When antimony substituting for bismuth (Sb$_{\mathrm{Bi}}$) in Sr$_{3}$BiO$_{6}$ in No. 148 (on 1 of 4 sublattice sites) is calculated with DFT-PBEsol, the DOS near E$_{F}$ (about ±0.4 eV) is 1.004 states/eV per atom.